Calculated properties

We ran r²SCAN on orthorhombic ScInGa2O6 (No. 44) and found that its energy relative to the composition-weighted average of InGaO3 and ScGaO3 in their P63/mmc forms is 15.32 meV per atom. We ran HISS+SOC on Sc3InGa4O12 (C2/m) (remark: doubtful: it includes the strain energy of another functional's geometry) and found that its energy relative to the composition-weighted average of InGaO3 and ScGaO3 in their P63/mmc forms is 6.530 meV per atom.